DFT results

| compound | symmetry | case | functional | net spin moment of the cell [μB] | largest spin moment on one atom [μB] |
|---|---|---|---|---|---|
| Ba2CuO2Cl | R-3m | Pd substituting for Cu, 1 in 4 | DFT-PBE | 1 | 0.472 |